Crystal	Symmetry	Method	Result
B3 beryllium telluride	-	SCAN	V/N 22.4 Å^3/atom
Ba3Pb3Sr2Ta4O18	P-6	SevenNet-0 (machine-learned potential)	bulk modulus 80 GPa